isolated system of one neutral cobalt atom and one neutral rhenium atom, lowest electronic state found, unrestricted calculation / scalar-relativistic r²SCAN / net number of unpaired spins (0.7 Å apart): 4 / net number of unpaired spins (0.8 Å apart): 4 / net number of unpaired spins (0.9 Å apart): 4 / net number of unpaired spins (1 Å apart): 4 / net number of unpaired spins (1.1 Å apart): 4 / net number of unpaired spins (1.2 Å apart): 2
a-SiO2 functionalized with OH at 4.1 groups/nm², C atom (in a molecule with no bond to the surface; bonded to 3 H and Si; one of 2 alike) of intact adsorbed SiMe2(NMe2)2, surface coverage 0.69 nm⁻² / r²SCAN+rVV10 (remark: one small patch, and a learned potential made the glass; the surface is metastable, as it has a lower form) / bond length C-H: 1.09 Å / bond length C-Si: 1.86 Å / height above the adsorbate-free surface's top heavy atom: 2.4 Å
amorphous multicomponent oxide with In, Ga and Zn cations in a mole ratio of 3:1:1, O atom (neighbours Zn at 1.89 Å (which has 3 O), Zn at 1.97 Å (4 O), Zn at 2.04 Å (4 O), Zn at 2.12 Å (4 O); 3.14 Å from the defect) at an O vacancy (charge +2; the missing O was bonded to 1 In and 3 Zn; nearest metals Zn at 2.2 Å, Zn at 2.6 Å, In at 2.7 Å, Zn at 2.7 Å and Zn at 3.3 Å) / r²SCAN ΔSCF (remark: not checked against measurements; a learned potential made the glass; without the cell's charged background, about 0.2 eV higher per unit of positive charge) / core-level O 1s binding-energy shift (relative to its element's mean in the defect-free film): 0.81 eV
gas-phase reaction between NbCl5 and SiH3 yielding NbCl4 and SiH3Cl by abstraction / ωB97X-D3(BJ) / Nb-Cl distance (reacting bond in the first reactant): 2.30 Å / Nb-Cl Mayer bond order (reacting bond in the first reactant): 1.13 / Hirshfeld charge on the Nb in the first reactant: 0.74 e
gas-phase reaction between SiCl(CH3)3 and SiCl2 yielding the insertion product CH3SiCl(CH3)SiCl2CH3 / ωB97X-D3(BJ) / Hirshfeld charge on the less positive Si at the reaction site in the product: 0.27 e / Hirshfeld charge on the more positive Si at the reaction site in the product: 0.28 e
fluorinated α-Al2O3(1-102), with 8.2 terminal F and 8.2 bridging F per nm², etch step *AlF3 + HCl(g) → *AlF3-Cl + H (on 1 O) (HCl splitting its H-Cl bond), 1.22 nm² surface cell / RPBE//r²SCAN+rVV10 (remark: not checked against measurements; a higher saddle may lie on the way; a lower path may exist; a surface atom is also pulled from its site; other bonds change too; the product isn't quite the equation's; the saddle covers only a later part of the step; the saddle covers only part of the step; the surface is metastable, as it has a lower form) / reverse barrier: 3.21 eV
[MnCl2(H2O)4] = [MnCl2(OH)(H2O)2]⁻ + H2O + H⁺ in water / r²SCAN-D4/SMD//B3LYP-D4 with 12 explicit outer waters (remark: the same calculation in ωB97M-V/SMD missed its lab check; the method's mean absolute error on like measurements is 2.6 log units) / pKa at 25 °C: 10.3
P21/c Hf0.5Zr0.5O2 with 6.25% of the cations replaced by Ni, charge-balanced by O vacancies at 3.12% site concentration, unstressed, disorder represented by a single Hf15Zr15Ni2O62 quasirandom cell / r²SCAN+rVV10 / density: 7.747 g/cm³ / effective polar phonon frequency: 349 cm-1
β-gallium sesquioxide, Pd substituting for Ga (Pd_Ga), ground-state configuration in each charge state / DD-r²SCAN (remark: not checked against measurements) / relaxation volume (charge 0): 4.4 Å³
MgAg2In (space group Fm-3m) / r²SCAN + spin-orbit coupling (remark: not checked against measurements; the lattice has imaginary phonons at 295 K in one or more functionals) / product ρλ of resistivity and mean free path (constant mean free path): 12.2 ×10⁻¹⁶ Ω m²
adsorbate-free W(110), C atom (bonded to 2 H and 2 C) of intact adsorbed (2,4-dimethylpentadienyl)(ethylcyclopentadienyl)ruthenium, surface coverage 0.88 nm⁻² / RPBE ΔSCF on r²SCAN+rVV10 geometries (remark: its lab check passed, but had no case like this; partly dissociated, with a bond stretched by over 18%) / core-level C 1s binding energy (from the Fermi level, calibrated to one measured line): 285.03 eV
InGaZnO4 in the amorphous state, O atom (bonded to 1 Ga and 2 Zn; 2.74 Å from the defect) at an O vacancy holding one H (charge -1; as H on metal; the missing O was bonded to 1 In, 1 Ga and 1 Zn; nearest metals Ga at 1.8 Å, Zn at 2.1 Å, In at 2.6 Å, Zn at 2.7 Å and Zn at 3.3 Å) / LAK on r²SCAN geometries (remark: such values missed their lab check; a learned potential made the glass; it may ionize in a larger cell; metals trap two of the electrons, and in HSE06 such forms are almost never as stable as charge +1; includes a lasting rearrangement of the glass) / quadrupole coupling C_Q of ¹⁷O: 2.72 MHz
H interstitial impurity inside a free-standing octahedral (1T) PtSe2 monolayer / rev-vdW-DF2 (remark: not checked against measurements) / binding energy of the free neutral atom to the sheet (positive if bound): 1.50 eV
Ir(111), with a quarter layer of O in fcc hollows (2×2), Cl atom (in Cl4Ta; bonded to Ta) of reacted TaCl5 (split into Cl4Ta (on Ir and O) and Cl (on Ir)), coverage 0.98 per nm² / RPBE ΔSCF on r²SCAN+rVV10 geometries (remark: its lab check passed, but had no case like this; other products may be lower) / core-level Cl 2p3/2 binding energy (from the Fermi level, calibrated to one measured line): 198.02 eV
bilayer of α-In2Se3-type Ga2Se3 (fourfold side down) in AbBcA BaAcB stacking, bottom-up stacking notation, uppercase anions / HSE06 on r²SCAN+rVV10 geometries (remark: not checked against measurements) / calculated band gap: 0.61 eV
gaseous GeF2Cl, name: chlorodifluorogermyl radical / B2GP-PLYP-D3(BJ)//ωB97X-D3(BJ) (remark: not checked against measurements) / vertical ionization energy: 10.66 eV / adiabatic ionization energy: 9.38 eV / vertical electron affinity: 2.90 eV / adiabatic electron affinity: 3.78 eV / anion vertical detachment energy: 4.45 eV
oxygen impurity at the CSL Σ3 (111)[1-10] symmetric tilt boundary in face-centred cubic rhodium, preferred segregation site, areal solute density 1/0.75 nm⁻² / r2SCAN / shortest O-Rh distance from the solute: 1.91 Å / Bader charge of the O solute: -0.87 e / Voronoi volume of the O solute: 10.3 Å³
neutral complex [Co(C4H2O4)(H2O)5] in water, octahedral, quartet, ligand bound by 1 carboxyl O; ligand, in any protonation state: maleate / B3LYP-D4/C-PCM with no outer waters / bond length from Co to the ligand's carboxyl O: 2.067 Å / shortest bond length from Co to water: 2.128 Å / longest bond length from Co to water: 2.148 Å
Si dangling bond (Ge, O, Si back bonds) near the interface in HfO2/SiO2/Si0.75Ge0.25(001) strained to match Si, 0.6 Å into the Si0.75Ge0.25 from interface 1, the upper (001) face of Si0.75Ge0.25 against SiO2, total charge -1, reaction: Si-H → H in one of that atom's back bonds / HSE06 (remark: one path at one site in one model; a carrier stays in the bands, so the reacting atoms have another charge; this method missed its lab check) / forward barrier: 2.22 eV
wurtzite-type GaN with zinc substituted on 4.17% and titanium on 4.17% of the cation sites, unstressed, disorder represented by a single Ga44Zn2Ti2N48 quasirandom cell / LDA (remark: not checked against measurements) / longitudinal sound speed along c at open circuit: 8.00 km/s
4H-SiC (space group P63mc), Ti on Si's site next to interstitial H, 4H polytype, charge -1, Cs symmetry, local vibrational mode: the 2nd highest of 3 / r2SCAN / share of the mode's kinetic energy (on the defect's H): 0.93 / angle of the motion from the c axis (for the defect's H): 25 degrees
reaction Ni(iPr-dad)2* → Ni(CH3CH(CH3)NCHCNCH(CH3)CH3)(iPr-dad)* + H* on Si-terminated NiSi2(111), iPr-dad: 1,4-diisopropyl-1,4-diazabutadiene / r²SCAN+rVV10//rev-vdW-DF2 (remark: the same calculation in rev-vdW-DF2 missed its lab check) / activation barrier from the adsorbed reactant: 1.27 eV / energy of the transition state relative to the gas-phase reactant: -0.12 eV
zinc-blende AlAs (space group F-43m), interstitial Cr / DD-RSH-CAM (remark: a lower state may be missing; less sure for a partly filled d or f shell; a charge may not be stable; this method missed its lab check) / transition level above valence band (+2/+1): 0.18 eV / transition level below conduction band (+2/+1): 2.05 eV
zinc-blende SiGe (space group F-43m), Si self-interstitial (Si_i), alloy with ordered site occupancy, spin-only moment 0 μ_B at charge state +2, 1 μ_B at charge state +1 / HSE06 (remark: it has rearranged away from the named sites; one charge is never the lowest (negative U); such energies were too low in their lab check) / vertical emission energy if radiative (electron capture at charge +2): 0.27 eV / vertical photoionization energy (hole release from charge +2): 0.82 eV